MACE-MPA-0 (machine-learned potential) predicts that a neutral Se vacancy (site 2 of 3) in Pb7S3Se3Te [P1] (28-atom cell, from the pure elements) has a defect formation energy of 2.06 eV.

r2SCAN+D3(BJ)-ATM predicts that a v_I^0 center (site 1 of 2) in BrI2NbO [No. 5] (30-atom cell) has a total spin moment ms of the cell of 1 μ_B.